r²SCAN gives orthorhombic vanadium molybdenum oxide (V$_3$Mo$_2$O$_{12}$) (Pbcn, #60) a net spin moment of 0.18 μB/atom. r²SCAN gives tetragonal Ge$_2$SiO$_6$ (P4$_2$/mnm, #136) a splitting between the lowest and next conduction bands at the conduction band minimum of 2.19 eV, a smallest separation ΔE$_{min}$ to the next band for near-edge hole states of 0.52 eV, a minimum eigenvalue of the hole effective-mass tensor of 1.20 m0, a hole effective mass in the heaviest direction of 1.87 m0, a splitting between the spin-up and spin-down valence band maxima of 0.00 eV and an energy separation to the next band at the valence band maximum of 0.84 eV. r²SCAN predicts that Au2SmSi2 (I4/mmm) has a volume of 18.7 Å3/atom. r²SCAN+rVV10 predicts that triclinic MgSn$_2$F$_{10}$·2H$_2$O (P-1, #2) has a volume of 10.8 Å3/atom. r²SCAN+rVV10 predicts that KLiPt3Zn2Ga3 (P4/nmm) has a density of 9.11 g/cc, a cohesive energy of 3.84 eV atom⁻¹ and an electronic DOS g(E$_F$) of 0.323 per eV per atom. HSE06 predicts that chalcopyrite BeGeN$_2$ has a net spin moment of 0.00 μB/atom. r²SCAN predicts that a single copper impurity atom in cubic titanium tungsten carbide (Ti$_3$WC$_4$) (Pm-3m, #221) has a solution energy of Cu of 2.63 eV, an enthalpy of dissolution per Cu atom at saturation of 2.63 eV, a V(cell with one Cu solute) − V(pristine cell) of 9.3 Å3 and a ΔH$_{sol}$(saturation) − ΔH$_{sol}$(elemental reference) of 0.00 eV. r²SCAN, harmonic predicts that PbSc2S4 (Cmcm) has a lowest Γ-point optical phonon frequency (r2SCAN, negative if imaginary) of -37 cm⁻¹, a highest optical phonon frequency at the Gamma point calculated with r2SCAN without LO/TO splitting of 355 cm⁻¹, a lowest r2SCAN phonon frequency at zone-boundary points q = G/2 (negative if imaginary) of -27 cm⁻¹, a largest imaginary phonon frequency (r2SCAN, given as negative, 0 if none) of -37 cm⁻¹ and an ω$_{max}$ (r2SCAN) of 375 cm⁻¹. HSEsol predicts that orthorhombic scandium rhodium oxide (ScRhO$_3$) (Ibca, #73) has a volume of 11.0 Å3/atom. r²SCAN gives LaAsS (Pnma) a formation energy of -1.90 eV atom⁻¹. r²SCAN predicts that cubic cobalt titanium silicide (Co$_2$TiSi) (Fm-3m, #225) (elements: metals) has a lowest antisite pair formation energy of 2.72 eV. r²SCAN+rVV10 gives tetragonal lead tin oxide (PbSn$_4$O$_{10}$) (P4$_2$/mnm, #136) a net spin moment of 0.00 μB/atom. r²SCAN gives a neutral iridium vacancy defect in cubic iridium aluminum silicide (Ir$_7$Al$_6$Si$_8$) (Im-3m, #229) (Ir-rich chemical potentials) a formation energy E$_f$ of -1.16 eV. HSE06 predicts that Hf2Zr4SiBr12 (P-1) has a computed smallest direct gap of 0.48 eV. r²SCAN gives BaLa2O4 (Pnma) a volume of 17.9 Å3/atom. r²SCAN gives the (100) facet of tetragonal ScGeO (P4/nmm, #129) a specific surface energy of 1.06 J/m2.